formula; space group; system; method; remark; result
polar orthorhombic HfO2; Pca21, #29; complex of hafnium-site titanium and interstitial oxygen, charge 0, at a 3-fold site of O, C1 symmetry, local vibrational mode: the only one, mainly a stretch of O-O; DFT (r2SCAN); "its lab check passed, but had no case like this; the structure may be metastable in r2SCAN"; "vibrational frequency in the harmonic approximation 951 cm^-1; harmonic LVM frequency with the defect's ¹⁶O replaced by ¹⁸O 925 cm^-1; harmonic wavenumber after ¹⁶O → ¹⁸O isotope substitution at an O site 1.44 Å from the defect O atom 926 cm^-1"
reaction Ti(CH3)Cl3* → Ti(CH2)Cl3* + H* on Al-terminated γ-TiAl(110) precovered with 8.8 Cl per nm²; -; 1.37 nm² surface supercell; rev-vdW-DF2; "this method missed its lab check on clean surfaces' barriers; the layer has a lower arrangement that the search missed; the surface itself rearranges; counts from the reactant's rearranged layer; the search may have missed a lower arrangement of the layer; may include a further rebuilding of the surface; the layer is metastable; it binds differently on the clean surface"; E_TS(covered) − E_TS(clean), both relative to the gas phase 1.82 eV
amorphous Si3N4 with surface densities of 4.3 F per nm² and 4.3 NH per nm²; -; W atom (bonded to 6 F, and to N of the surface) of intact adsorbed WF6, coverage = 0.86/nm2; r²SCAN ΔSCF on r²SCAN+rVV10 geometries; "not checked against measurements; one small patch, and a learned potential made the glass; the surface is metastable, as it has a lower form; at best metastable, as a reacted form is lower; less sure, as electrons probably drifted into a level that the hole pulls down; less sure for a transition metal in a compound"; "tungsten 4f7/2 core-electron binding energy shift (ΔCEBE) from W bonded to 6 F in gaseous WF6 -3.11 eV; final-state contribution to the W 4f7/2 core-level shift relative to W bonded to 6 F in gas-phase WF6 -1.73 eV"
HfZrO4; Pc; W on Hf's site next to a vacancy of O, polar orthorhombic phase, Hf and Zr in alternate (001) planes, charge +1, spin 1/2, on the O site with 2 Hf and 2 Zr at a mean 2.19 Å, about C1 symmetry, nucleus: Zr with 6 O at 2.03 to 2.34 Å, 3.35 Å from the atom with the most spin; PBEsol on HSE06 geometries; "hardly checked against measurements for such a metal; the isotropic part is numerically unsure by about 3 MHz; the isotropic part lacks core polarization"; ⁹¹Zr Fermi contact term A_iso 5.73 MHz
HfSiO4 with an amorphous structure; -; reaction Si-O + HCl → Si-Cl + H-O of one molecule with one Si-O bond, at one 1.61 Å bond chosen for a low-energy saddle point, where the Si under attack has 4 O neighbours and the leaving O has 1 Si and 1 Hf, its other bond lying at 109° to this one; r²SCAN on r²SCAN+rVV10 geometries; "the same calculation in r2SCAN+rVV10 missed its lab check on reaction energies; a learned potential made the glass; other bonds change too; the search is unsure in glasses with a metal; the molecule splits at another bond first; the attacked bond doesn't fully break"; ΔE_r with respect to the isolated gas molecule and the empty glass host (exothermic if < 0) 0.30 eV
elementary step Al(CH3)3* ⟶ Al(CH3)2* + CH3* on RuAl(100) (Al termination) precovered with 11.2 CO/nm²; -; 1.07 nm² surface supercell; harmonic transition-state theory on RPBE//rev-vdW-DF2; "it may split as it lands; the surface itself rearranges; the layer rearranges into a higher form than its reference, and a lower one may exist; the path may rise further; only an estimate, as no saddle converged; the reactant is unbound in this method, so this means little"; "log10 of the rate constant of the forward reaction in s⁻¹ at 200 °C -63.4; log10 of the rate constant of the forward reaction in s⁻¹ at 300 °C -50.9; log10 of the rate constant of the forward reaction in s⁻¹ at 400 °C -42.2"
C; Fd-3m, #227; tungsten at a substitutional site, N↑ − N↓ equivalent to 1 μB at q = -1 and 0 μB at q = -2, higher-lying local minimum at q = -1; hybrid DFT (HSE06); "from an extrapolated curve; such barriers missed their lab check, and real ones can be far lower"; classical e⁻ capture barrier (CCD curve crossing, q_initial = -1) 1.63 eV
amorphous SiO2 with 4.1 OH per nm²; -; "band of the bend of OH bonded to Si (mixed with the Si-O stretch of OH bonded to Si; motion of the slab's own bonds; the lower in wavenumber of 2 such; 5 modes per cell) at the reacting site before the step O-H* + HfCl4 → O-HfCl3* + HCl, 1.5 nm² cell"; r²SCAN+rVV10; one small patch, and a learned potential made the glass; weight of the assigned motion in the band 53 %
3C-SiC; F-43m; C on Si's site next to a vacancy of Si, 3C polytype, charge -1, spin 3/2, about Cs symmetry, nucleus: Si with 4 C at 1.83 to 1.91 Å, 5.13 Å from the atom with the most spin; hybrid DFT (HSE06); the isotropic part lacks core polarization; "isotropic HFCC of ²⁹Si 8.55 MHz; axial spin-dipolar term b of the ²⁹Si A-tensor (A∥ = a_iso + 2b) 0.11 MHz"
chlorine substituting for oxygen in amorphous InGaZnO4 with a low density of 4.75 g/cm³; -; on O site, pre-defect bond distances to Zn/In/In = 2.06/2.07/2.09 Å; DD-PBE0; "a learned potential made the glass; not checked against measurements; one site in one model; includes a lasting rearrangement of the glass"; Fermi level, counted upwards from the conduction band minimum, at which the ion takes two electrons and parts into a neutral O vacancy and a distant ion (charge +1) -1.26 eV
bare (10-10) facet of GaN; -; "band of the rock of CH3 bonded to N (the 2nd highest in wavenumber of 3 such; one mode per cell) at the reacting site after the step SiMe3(NMe2) → SiMe3* + NMe2*, 1.0 nm² supercell"; DFT (PBEsol); the product may have lower forms; vibrational frequency in the harmonic approximation 1053 cm^-1
amorphous mixed oxide of indium, gallium and zinc in the atomic proportions 1:4:1; -; O atom (bonded to 3 Ga at 1.83 to 1.97 Å) (the lower in coupling of 2 such), defect-free quenched configuration #7; HSE06 on r²SCAN geometries; "such values missed their lab check; a learned potential made the glass"; C_Q (e²qQ/h) of ¹⁷O 3.81 MHz
solid Mg(C2H12B2N)2(thf) (C2H12B2N has SMILES [BH3-][N+]([BH3-])(C)C); -; molecular crystal, space group Cc, Z = 2 per primitive cell; r²SCAN+rVV10//rev-vdW-DF2; "the same calculation in rev-vdW-DF2 missed its lab check on differences between like compounds; melting and decomposition are ignored"; "log₁₀(P_sat/Pa) at 25 °C -3.0; log₁₀(P_sat/Pa) at 100 °C 0.9; log₁₀(P_sat/Pa) at 150 °C 2.8; log₁₀(P_sat/Pa) at 200 °C 4.3; temperature for a sublimation pressure of 1 Torr 403 K"
clean cubic TaN(100) in a distorted geometry; -; "surface Ta atom (bonded to 5 N, and to F of the adsorbate; 0.7 Å below the adsorbate-free surface's top heavy atom; one of 3 alike) beside intact adsorbed SiF4, coverage = 0.65/nm2"; r²SCAN on r²SCAN+rVV10 geometries; "the thin slab distorts; the surface is metastable, as it has a lower form; partly dissociated, with a bond stretched by over 18%"; "Bader charge on Ta in the ground state 1.94 e; net Bader charge of the core-ionized tantalum atom, core-hole charge included 1.46 e; max–min spread in initial-state Ta 4f7/2 chemical shifts among like atoms 0.15 eV"
amorphous mixed oxide of indium, gallium and zinc in the atomic proportions 2:1:2; -; "O atom (bonded to 2 In and 1 Zn; 3.02 Å from the defect) at interstitial H (charge -1; as H on metal; nearest metals Zn at 1.6 Å, Ga at 2.9 Å, In at 3.0 Å, Zn at 3.0 Å and In at 3.5 Å)"; DFT (r2SCAN); "not checked against measurements; a learned potential made the glass; usually not the lowest form at this charge; without the cell's charged background, about 0.2 eV higher per unit of positive charge; with the core hole its sign may differ"; "initial-state O 1s core-level shift (CLS) from the mean O binding energy in the defect-free film -0.56 eV; initial-state oxygen 1s core-electron binding energy minus that of the same atom without the defect -0.09 eV"
amorphous ternary oxide containing indium and gallium in a mole ratio of 1 to 5; -; "H atom (neighbours Ga at 1.72 Å (which has 4 O), In at 1.84 Å (4 O); nearest O at 2.38 and 2.42 Å) at an O vacancy with one H 3.9 Å away (charge 0; as H on metal; the missing O was bonded to 1 In and 2 Ga; the metals nearest to the vacant site are Ga at 1.8 Å, In at 1.8 Å, Ga at 2.3 Å, In at 3.3 Å and Ga at 3.5 Å)"; HSE06 on r²SCAN geometries; "not checked against measurements; a learned potential made the glass; this form is never the stable one in HSE06"; "isotropic hyperfine constant A_iso of ¹H 2.4 MHz; ¹H hyperfine interaction along the principal axis of weakest coupling 1.6 MHz; ¹H HFCC (intermediate-magnitude principal component) 1.8 MHz; ¹H hyperfine coupling tensor principal component (largest in magnitude) 4.0 MHz"